First-principles data

Formula, Space group, Case, Theory, d_NN(Fe–O) at q = -2 [Å], Magnitude of the Fe displacement from its lattice site for defect charge -2 [Å]
rhombohedral TiBaO₃, R3m, Fe substituting for Ti (Fe_Ti), DD-RSH-CAM, 2.11, 0.14